First-principles data

When GaGe (Cm) is calculated with DFT-HSE06, the enthalpy of formation is 0.14 eV atom⁻¹.
When YSbO4 (Cmmm) is calculated with RPA@r2SCAN, the enthalpy of formation is -2.55 eV atom⁻¹.
We ran DFT-r2SCAN on TaTi3Mo4 (Pmmm) and found that its enthalpy of formation is -0.05 eV atom⁻¹.
When NiMoP2 (P63/mmc) is calculated with DFT-r2SCAN, the enthalpy of formation is -0.63 eV atom⁻¹.
When Ta4NbW5 (P4/mmm) is calculated with r2SCAN+SOC, the enthalpy of formation is -0.08 eV atom⁻¹.
We ran MACE-MPA-0 (machine-learned potential) on Cd4SnSb (P4/mmm) and found that its enthalpy of formation is 0.03 eV atom⁻¹.
We ran DFT-r2SCAN on Rb2Mg2H4ClF (I4/mmm) and found that its enthalpy of formation is -1.11 eV atom⁻¹.
When CaZrNb2B8 (Immm) is calculated with DFT-r2SCAN, the enthalpy of formation is -0.76 eV atom⁻¹.